orthorhombic W3VTa4 in Pmmm
functional: r²SCAN
calculated band gap with spin-orbit coupling: 0.00 eV

rhombohedral PuKSe2 in R-3m
functional: r2SCAN+rVV10 shifted to the HSE06 gap
refractive index at 589 nm (across c): 2.60
refractive index at 589 nm (along c): 2.19

Mg2Au4ZnGe in R-3m
functional: r²SCAN
states at the Fermi level per eV per atom of its element (Au 5d): 0.062
states at the Fermi level per eV per atom of its element (Zn 3d): 0.007
states at the Fermi level per eV per atom of its element (Ge 4s): 0.084
states at the Fermi level per eV per atom of its element (Ge 4p): 0.43

Ga2TeSeS in Cc
functional: r2SCAN+rVV10
electron density of states mass: 0.24 m_e
effective density of conduction states at 300 K: 2.9e+18 per cm³
distance to the next conduction band: 0.09 eV
hole mass: 1.2 m_e
hole density of states mass: 1.5 m_e
effective density of valence states at 300 K: 4.4e+19 per cm³